Computed values

the reaction Mo(CO)3* → Mo(CO)2* + CO* on Mo(110); harmonic transition-state theory on rev-vdW-DF2 (remark: this method missed its lab check on barriers); log10(k<sub>1</sub>/s⁻¹), forward step, T = 200 °C 8.8; log10(k<sub>1</sub>/s⁻¹), forward step, T = 300 °C 9.6; log10(k<sub>1</sub>/s⁻¹), forward step, T = 400 °C 10.2; log10 of the reverse rate coefficient in s⁻¹ per surface site at 300 °C, for unit coverages of the reacting species 12.3
Ru(C2H5)F4* → RuF4* + C2H5* on Al-terminated RuAl(100); harmonic transition-state theory on optB88-vdW//rev-vdW-DF2 (remark: the same calculation in rev-vdW-DF2 missed its lab check on barriers; only an estimate, as no saddle converged); log10(k<sub>1</sub>/s⁻¹), forward step, T = 200 °C -4.0; log10(k<sub>1</sub>/s⁻¹), forward step, T = 300 °C -0.8; log10(k<sub>1</sub>/s⁻¹), forward step, T = 400 °C 1.4; log10 of the reverse rate coefficient in s⁻¹ per surface site at 300 °C, for unit coverages of the reacting species -3.4
reaction Al(acac)(CH3)2* → Al(CH3)2* + acac* on Ru(0001), acac: acetylacetonate; harmonic transition-state theory on RPBE//rev-vdW-DF2 (remark: a pose with a barely broken bond is lower; only an estimate, as no saddle converged; further bonds break past the saddle; the reactant is unbound in this method, so this means little); log10(k<sub>1</sub>/s⁻¹), forward step, T = 200 °C 4.8; log10(k<sub>1</sub>/s⁻¹), forward step, T = 300 °C 6.5; log10(k<sub>1</sub>/s⁻¹), forward step, T = 400 °C 7.7
NbBr<sub>5</sub>(a) + Si(a) → NbBr<sub>4</sub>(a) + SiBr(a) on NbSi<sub>2</sub>(10-12) (Si-terminated); harmonic transition-state theory on rev-vdW-DF2 (remark: this method missed its lab check on barriers; further bonds break past the saddle); base-10 logarithm of the per-site forward rate constant in s⁻¹ at 200 °C and unit coverages 8.2; base-10 logarithm of the per-site forward rate constant in s⁻¹ at 300 °C and unit coverages 9.0; base-10 logarithm of the per-site forward rate constant in s⁻¹ at 400 °C and unit coverages 9.6; log10 of the reverse rate coefficient in s⁻¹ per surface site at 300 °C, for unit coverages of the reacting species 1.1